Computed values

Q: What does HSE06-D3(BJ)//r²SCAN+rVV10 give for the reaction O-[C3H9Si]* + ZrCl4 → O-ZrCl3* + [C3H9Si]Cl at a full inhibitor layer of (dimethylamino)trimethylsilane (bound by SiMe3(NMe2) + H* → SiC3H9* + C2H7N; 2.8 per nm²) on amorphous SiO2 with 4.1 OH per nm² (1.45 nm² cell) (remark: not checked against measurements; one patch of a glass that a learned potential made; the slab has a lower form)?
A: The saddle-point energy relative to the isolated reactants is 1.10 eV, the activation barrier from the adsorbed state is 1.80 eV, the reaction energy from the separated reactants to the adsorbed products is -0.60 eV and the energy of the separated products relative to the separated reactants is -0.20 eV.